DFT results

1. Ga2AlPAs2 (#156): PBE E_form -0.41 eV per atom
2. Y2O3 (#167): PW91 (remark: doubtful: it includes the strain energy of another functional's geometry) E_form -3.62 eV per atom; vs measured: Y2O3 (cubic, Ia-3): formation enthalpy = -455.4 kcal/mol (298 K)
3. GaAlNAs (P3m1): PET-MAD-S 1.6 (machine-learned potential) E_form -0.46 eV per atom
4. Sn2Pb3Ge3Te2Se6 (#8): r2SCAN+rVV10 (remark: doubtful: it includes the strain energy of another functional's geometry) E_form -0.34 eV per atom
5. FeCoNi (#107): MACE-MPA-0 (machine-learned potential) E_form -0.01 eV per atom
6. ordered Ga0.8Al0.2As (#160): PET-OMat-S (machine-learned potential) E_form -0.36 eV per atom
7. ordered Sc2In0.5Ga0.5 (#187): MACE-MPA-0 (machine-learned potential) E_form -0.42 eV per atom
8. rock-salt HfN: PBE E_form -1.75 eV per atom; vs measured: formation enthalpy = -88.2 kcal/mol (B1, 298 K)
9. KAg3 (#221): PBE E_form 0.27 eV per atom
10. AuCuIn8 (C222): PET-MAD-S 1.6 (machine-learned potential) E_form -0.09 eV per atom
11. Sn3PbGe4Si4 (#1): vdW-DF-C09 E_form 0.14 eV per atom
12. Sn2GeSiO8 (Pm): SCAN (remark: doubtful: it includes the strain energy of another functional's geometry) E_form -2.03 eV per atom